DFT results

Formula  System  Method  Remark  d_Cu-H [Å]  Smallest bonded Cu–Cu distance [Å]  Largest bonded Cu–Cu distance [Å]  r(Cu_surf–Si_ads) [Å]
clean Cu(100) surface  surface Cu atom (bonded to H and 8 Cu, and to Si of the adsorbate; 0.1 Å above the adsorbate-free surface's top heavy atom) beside reacted SiHCl3 (split into Cl2HSi (on Cu) and Cl (on Cu)), coverage 0.99 per nm²  r²SCAN+rVV10  other products may be lower  1.67  2.49  2.65  2.39